First-principles data

hexagonal Ag₅Sn in P-62m, under biaxial strain of +2% in the (0001) plane | PET-OMat-S (machine-learned potential) (remark: without LO-TO splitting) | highest-frequency Γ mode without LO–TO splitting: 145 cm^-1
tetragonal BaPdGa in P4/nmm | MACE-MPA-0 (machine-learned potential) (remark: without LO-TO splitting) | highest-frequency Γ mode without LO–TO splitting: 170 cm^-1
tetragonal Bi₃S₃O₂ in I4/mmm | r²SCAN+D3(BJ) (remark: without LO-TO splitting) | highest-frequency Γ mode without LO–TO splitting: 531 cm^-1
In2Ga2PSb3 in Cm, at 4.5 GPa | SevenNet-l3i5 (machine-learned potential) (remark: without LO-TO splitting) | highest-frequency Γ mode without LO–TO splitting: 358 cm^-1
cubic Hf₂RuCu in Fm-3m | AM05 (remark: without LO-TO splitting) | highest-frequency Γ mode without LO–TO splitting: 166 cm^-1
CaCl2-type PtO₂, uniaxial [001] strain of -4.5% | PET-OMAD-S+D3(BJ) (machine-learned potential) (remark: without LO-TO splitting) | highest-frequency Γ mode without LO–TO splitting: 708 cm^-1 [lab value: unstrained PtO2 (α, P-3m1): highest zone-centre phonon = 560 cm⁻¹ (Eg, highest of Raman-active modes only, Raman scattering)]
tetragonal Ag₂HgZrTe₄ in I-42m | PET-OMat-S (machine-learned potential) (remark: without LO-TO splitting) | highest-frequency Γ mode without LO–TO splitting: 210 cm^-1
monoclinic VNi in P2₁/m, uniaxial [010] strain of -1.6% | SevenNet-l3i5 (machine-learned potential) (remark: without LO-TO splitting) | highest-frequency Γ mode without LO–TO splitting: 285 cm^-1
orthorhombic InAl₃AsSb₃ in Amm2 | rev-vdW-DF2 (remark: without LO-TO splitting) | highest-frequency Γ mode without LO–TO splitting: 331 cm^-1
monoclinic Nb₂Ta₃ in C2/m, lattice fixed to that of Nb₂Mo₃ | PET-OMat-S (machine-learned potential) (remark: without LO-TO splitting) | highest-frequency Γ mode without LO–TO splitting: 220 cm^-1
InAlO3 in Pm-3m | DFT (LDA) (remark: without LO-TO splitting) | highest-frequency Γ mode without LO–TO splitting: 814 cm^-1
rhombohedral BSe in R-3m, biaxially strained by +1.6% in the (0001) plane, cell otherwise fixed | r²SCAN+D3(BJ) (remark: doubtful: a control may not isolate what it is meant to, or may not be quite as described; without LO-TO splitting) | highest-frequency Γ mode without LO–TO splitting: 1040 cm^-1